Computed values

L12 YAl3 (Pm-3m)
functional: r²SCAN
ρ: 3.69 g/cm^3
energy above the lowest-energy combination of other phases: 29 meV/atom
cohesive energy: 4.16 eV atom⁻¹
electronic density of states at the Fermi level N(E$_F$): 0.27 per eV per atom
measured: YAl3 (hexagonal, high-temperature): density = 3.6 g/cm³

Sr$_2$PdIn$_3$ (Cm, no. 8)
functional: r²SCAN
ρ: 6.26 g/cm^3
energy above the lowest-energy combination of other phases: 23 meV/atom
cohesive energy: 3.13 eV atom⁻¹
electronic density of states at the Fermi level N(E$_F$): 0.32 per eV per atom